First-principles data

| crystal | case | theory | remark | isotropic 75As hyperfine splitting constant of the atom bearing the most spin density, in the +1 charge state [MHz] |
|---|---|---|---|---|
| As on Ga's site near the interface of Al2O3 on As-terminated In0.5Ga0.5As(001) | 2.2 Å into the In0.5Ga0.5As from interface 2, the lower As-terminated (001) face of In0.5Ga0.5As against Al2O3, at a site bonded to 4 As | HSE | one site in one model; this method missed its lab check | 574.0 |